| compound | space group | case | method | result |
|---|---|---|---|---|
| orthorhombic Al5PAs3Sb | Imm2 | fixed Ga5PAs3Sb cell | r2SCAN | mean distance to the nearest neighbour 2.458 Å; mean distance from the Al site to its 4 nearest neighbours 2.477 Å |
| ilmenite-type zinc metagermanate | R-3 | sheared by +2.25% between the [0001] and [1-100] axes | HSE06 | mean distance to the nearest neighbour 1.893 Å; shortest distance from O to its first shell of neighbours 1.865 Å; longest distance from O to its first shell of neighbours 2.013 Å |
| CaRuC | P4/nmm | on the lattice of CaFeC | r2SCAN | mean distance to the nearest neighbour 2.325 Å; mean distance from the Ru site to its 4 nearest neighbours 2.103 Å |
| orthorhombic TaCoSe5 | Cmcm | under uniaxial strain of +2.25% in the [100] direction, other dimensions fixed | r2SCAN+rVV10 | mean distance to the nearest neighbour 2.427 Å; shortest distance from Se to its first shell of neighbours 2.353 Å; longest distance from Se to its first shell of neighbours 2.658 Å |
| tetragonal Ta4NbMo5 | P4/mmm | sheared by +0.75% between the [100] and [001] axes | r2SCAN | mean distance to the nearest neighbour 2.780 Å; shortest distance from Nb to its first shell of neighbours 2.779 Å; longest distance from Nb to its first shell of neighbours 2.793 Å |
| Ti2MoSe2Te4 | P3m1 | on the lattice of W2MoSe2Te4 | rVV10 | mean distance to the nearest neighbour 2.711 Å; mean distance from the Ti site to its 6 nearest neighbours 2.692 Å |
| orthorhombic CaCu3O4 | Cmmm | under uniaxial strain of -1.5% in the [010] direction, other dimensions fixed | r2SCAN | mean distance to the nearest neighbour 1.976 Å; shortest distance from O to its first shell of neighbours 1.903 Å; longest distance from O to its first shell of neighbours 1.923 Å |
| C8H16N2O8S2 | P-1 | -1.5% uniaxial strain along [001], other dimensions held | HSE06+D3 | mean distance to the nearest neighbour 1.141 Å; shortest distance from S to its first shell of neighbours 1.337 Å; longest distance from S to its first shell of neighbours 1.337 Å |
| orthorhombic PtLi | Pmmn | fixed PtPd cell | PBEsol | mean distance to the nearest neighbour 2.667 Å; mean distance from the Li site to its 12 nearest neighbours 2.767 Å |
| orthorhombic BaNiO2 | Cmcm | under biaxial strain of +2.4% in the (100) plane, other dimensions fixed | HSE06 | mean distance to the nearest neighbour 2.084 Å; shortest distance from Ni to its first shell of neighbours 1.885 Å; longest distance from Ni to its first shell of neighbours 1.885 Å |
| aluminium monoselenide | - | sheet, biaxial strain ε∥ = -2% | r2SCAN | mean distance to the nearest neighbour 2.427 Å; height between the outermost atoms 4.930 Å; shortest distance from Se to its first shell of neighbours 2.427 Å; longest distance from Se to its first shell of neighbours 2.427 Å |
| rhombohedral Lu2AsSb | R-3m | fixed Y2AsSb cell | r2SCAN | mean distance to the nearest neighbour 2.975 Å; mean distance from the Lu site to its 6 nearest neighbours 3.010 Å |
| tetragonal VRe8 | I4/mmm | fixed VW8 cell | PBEsol | mean distance to the nearest neighbour 2.690 Å; mean distance from the Re site to its 8 nearest neighbours 2.721 Å |
| Ca2TiSnO6 | Fm-3m | on the lattice of Pb2TiSnO6 | r2SCAN | mean distance to the nearest neighbour 2.146 Å; mean distance from the Ca site to its 12 nearest neighbours 2.836 Å |
| tetragonal TiMn2Pt | P4/mmm | magnetic ordering: 90° spiral | PBEsol | mean distance to the nearest neighbour 2.649 Å |
| monoclinic Ti2P2O9 | P21/c | under uniaxial strain of +1.6% in the [010] direction, other dimensions fixed | HSE06 | mean distance to the nearest neighbour 1.584 Å; shortest distance from Ti to its first shell of neighbours 1.706 Å; longest distance from Ti to its first shell of neighbours 1.978 Å |
| CrTi3C2N2 | P3m1 | on the lattice of CrMo3C2N2 | r2SCAN | mean distance to the nearest neighbour 2.105 Å; mean distance from the Ti site to its 6 nearest neighbours 2.173 Å |
| trigonal ZrPt2Se3Te3 | P31m | fixed TiPt2Se3Te3 cell | r2SCAN+D3(BJ) | mean distance to the nearest neighbour 2.606 Å; mean distance from the Zr site to its 3 nearest neighbours 2.603 Å |
| orthorhombic AgCu2Al4 | Cmmm | fixed RhCu2Al4 cell | r2SCAN | mean distance to the nearest neighbour 2.488 Å; mean distance from the Ag site to its 12 nearest neighbours 2.673 Å |
| α-Fe2O3 | R-3c | +3.38% shear strain between [11-20] and [0001] | r2SCAN | mean distance to the nearest neighbour 1.960 Å; shortest distance from Fe to its first shell of neighbours 1.955 Å; longest distance from Fe to its first shell of neighbours 2.168 Å |
| orthorhombic LaBiSc2O6 | Pmn21 | fixed LaBiIn2O6 cell | r2SCAN | mean distance to the nearest neighbour 2.178 Å; mean distance from the Sc site to its 6 nearest neighbours 2.163 Å |
| rhombohedral YAl2CNO | R-3m | fixed ScAl2CNO cell | r2SCAN | mean distance to the nearest neighbour 1.943 Å; mean distance from the Y site to its 6 nearest neighbours 2.315 Å |
| monoclinic SnPt2STe4Se | Cm | sheared by +4.5% between the [001] and [010] axes | r2SCAN+D3(BJ) | mean distance to the nearest neighbour 2.590 Å; shortest distance from Te to its first shell of neighbours 2.655 Å; longest distance from Te to its first shell of neighbours 3.617 Å |
| tetragonal P3Cl14Br | I4/m | under uniaxial strain of -3% in the [110] direction, other dimensions fixed | HSE06 | mean distance to the nearest neighbour 2.106 Å; shortest distance from P to its first shell of neighbours 1.942 Å; longest distance from P to its first shell of neighbours 2.142 Å |
| tetragonal digallium pentatelluride | I4/m | sheared by +2.25% between the [001] and [100] axes | HSE06 | mean distance to the nearest neighbour 2.698 Å; shortest distance from Ga to its first shell of neighbours 2.645 Å; longest distance from Ga to its first shell of neighbours 2.650 Å |
| SnMoS4 | - | sheet, biaxial strain ε∥ = +3.2% | r2SCAN | mean distance to the nearest neighbour 2.443 Å; height between the outermost atoms 3.146 Å; shortest distance from Sn to its first shell of neighbours 2.626 Å; longest distance from Sn to its first shell of neighbours 2.845 Å |
| cubic Ag3Cd | Pm-3m | fixed Ag3In cell | r2SCAN | mean distance to the nearest neighbour 2.963 Å; mean distance from the Cd site to its 12 nearest neighbours 2.963 Å |
| tetragonal YScGe | I4/mmm | fixed YNbGe cell | r2SCAN | mean distance to the nearest neighbour 2.878 Å; mean distance from the Sc site to its 8 nearest neighbours 2.846 Å |
| rhombohedral chromium(VI) fluoride | R-3 | under biaxial strain of +1.5% in the (11-20) plane, other dimensions fixed | r2SCAN+rVV10 | mean distance to the nearest neighbour 1.739 Å; shortest distance from Cr to its first shell of neighbours 1.739 Å; longest distance from Cr to its first shell of neighbours 1.739 Å |
| hexagonal Zr3Co2Ga3 | P-62m | sheared by +4.5% between the [1-100] and [0001] axes | r2SCAN | mean distance to the nearest neighbour 2.614 Å; shortest distance from Co to its first shell of neighbours 2.572 Å; longest distance from Co to its first shell of neighbours 2.683 Å |
| cubic MgAu2Ga | Fm-3m | fixed MgAu2Al cell | r2SCAN | mean distance to the nearest neighbour 2.784 Å; mean distance from the Ga site to its 8 nearest neighbours 2.784 Å |
| monoclinic Cu4Sn2SeSTe4 | Cm | fixed Cu4Ge2SeSTe4 cell | r2SCAN | mean distance to the nearest neighbour 2.395 Å; mean distance from the Sn site to its 4 nearest neighbours 2.657 Å |